NiPtSi [F4̄3m, #216] was studied in revPBE, where its formation energy equals -0.17 eV/atom.
AlNNb [P4/nmm, #129] was studied in DFT (PBE), where its formation energy equals -0.59 eV/atom.
Ge₅Sn₃ [Pmm2, #25] was studied in PET-OMat-S (machine-learned potential), where its formation energy equals 0.05 eV/atom.
A sheet of NbSe₄V was studied in DFT (PBE) (remark: doubtful), where its formation energy equals -0.78 eV/atom.
Within r2SCAN+D3(BJ)-ATM, GeHf₂O₈Zr [R3m, #160] (remark: doubtful: it includes the strain energy of another functional's geometry) is found to have a formation energy of -3.06 eV/atom.
Within r2SCAN+rVV10, SSn₃Te₇W [Pm, #6] is found to have a formation energy of -0.12 eV/atom.
MgO₇Zn₆ [Imm2, #44] was studied in DFT (PBE), where its formation energy equals -1.61 eV/atom.
CuKO₃V [C2/c, #15] was studied in PBE+U, where its formation energy equals -1.94 eV/atom.
Ag₇Fe₂O₆Rb [C2/m, #12] was studied in PBE+U, where its formation energy equals -0.63 eV/atom.
CoGa₃Ho₁₀ [P6₃/mmc, #194] was studied in DFT (PBE), where its formation energy equals -0.34 eV/atom.
Within DFT (PBEsol), strontium titanium oxide [P4/mbm, #127] is found to have a formation energy of -3.28 eV/atom. Measurements on SrTiO3 (Pm-3m) find a formation enthalpy of -398.9 kcal/mol, or -3.46 eV/atom.
Within DFT (PBEsol), YMn2Sb2 [P-3m1] is found to have a formation energy of -0.24 eV/atom.